Q: What does HSE06 give for LiAgAlBS4 [I-4]?
A: The calculated lowest direct bandgap is 3.85 eV.

Q: What does an estimate of Ce³⁺'s light (r2SCAN+U ΔSCF and a learned potential's force constants) give for Ba$_2$Ca$_2$MgSi$_2$N$_6$ [C2/c]?
A: The predicted Stokes shift ΔS of the Ce³⁺ activator is 0.43 eV and the estimated FWHM of each of the two Ce³⁺ emission bands at room temperature is 273 meV.

Task: estimate the PBEsol result for the (114) surface of Rh2TiSn [I4/mmm].
Answer: work function Φ 4.32 eV

Q: What does r2SCAN give for a (100) slab of ordered Mg$_{0.5}$Cd$_{0.5}$As$_2$ [P2$_1$/c]?
A: The specific surface energy is 0.39 J/m^2.

Q: What does HSE06 give for MgCdS2 [Pna21]?
A: The calculated E$_g$ is 3.32 eV.

Task: estimate the HSE06 result for Al$_2$GeSe$_4$ [P$\bar{3}$m1].
Answer: calculated lowest direct bandgap 2.25 eV and calculated band gap with SOC 1.70 eV

Task: estimate the r2SCAN+rVV10 result for Na$_3$AgSn$_2$S$_6$ [C2/m].
Answer: ρ 4.09 g/cm³, E$_{compound}$ − E$_{competing}$ phases 9 meV/atom and cohesive energy (E$_{coh}$) 3.52 eV per atom

Q: What does r2SCAN give for Mn$_3$Fe$_2$ [R$\bar{3}$m]?
A: The shear modulus μ is 55 GPa and the Young modulus is 139 GPa.